Simulation summary

Q: What does HSE give for CaRuO4 (space group No. 88) (+1% biaxial strain in the (001) plane)?
A: The theoretical Eg^dir is 2.239 eV, the max. atomic spin moment ms is 0.948 Bohr magnetons, the strain energy Es is 1.281 meV per atom and the average in-plane stress (tensile positive) is 1.547 GPa.

Task: estimate the HSE result for ordered ZnGa0.5Al1.5O4 (space group No. 166) (+2.4% biaxial strain in the (0001) plane).
Answer: theoretical Eg^dir 5.133 eV

Q: What does HLE16 give for Al3P2As (space group No. 119) (+2% biaxial strain in the (001) plane)?
A: The theoretical Eg^dir is 2.762 eV.

Task: estimate the rVV10 result for SnBrI3 (space group No. 4) (at 3 GPa).
Answer: theoretical Eg^dir 1.000 eV

Task: estimate the r²SCAN+D3(BJ)-ATM result for CsYS2O8 (space group No. 164) (on the lattice of CsScS2O8).
Answer: theoretical Eg^dir 5.814 eV

Task: estimate the evGW0@r²SCAN result for NaAg3TiSe4 (space group P-43m).
Answer: theoretical Eg^dir 2.731 eV

Task: estimate the revM06 result for BaPbHgO2Br2 (space group No. 8).
Answer: theoretical Eg^dir 5.568 eV

Task: estimate the DD-r²SCANH result for CaTlSbBr2Cl4 (space group No. 5) (-1.5% uniaxial strain along [001]).
Answer: theoretical Eg^dir 4.924 eV

Q: What does r²SCAN give for rubidium dibromoiodide (RbIBr2) (space group No. 166) (on the lattice of CsIBr2)?
A: The theoretical Eg^dir is 2.376 eV.

Q: What does HSE give for K3NaCl4 (space group Cmmm)?
A: The theoretical Eg^dir is 6.395 eV.

Q: What does B3LYP give for ordered AlP0.5Sb0.5 (space group No. 115) (+2% biaxial strain in the (110) plane, other dimensions held)?
A: The theoretical Eg^dir is 1.841 eV.

Task: estimate the GLLB-SC result for SrSnS2 (space group No. 8) (on the lattice of SrSnSe2).
Answer: theoretical Eg^dir 1.678 eV